Computed values

When HfPtRuSc [No. 216] (lattice fixed to that of ScHfRuCo) is calculated with DFT-PBEsol, the density of states within about 0.2 eV of the Fermi level is 0.683 states/eV per atom, the mean Fermi velocity is 4.771 10⁵ m/s, the Drude plasma energy (mean over directions) is 5.564 eV and the resistivity times mean free path, ρλ (mean over directions) is 9.225 10⁻¹⁶ Ω m².